{"formula": "Mn₂SbN₃", "sg": "Cmc2₁", "xc": "a study of an altermagnet's splitting in HSE06 (with r2SCAN's k-mesh correction)", "remark": "from a coarse k-mesh", "mean altermagnetic splitting in HSE06 [eV]": 0.040}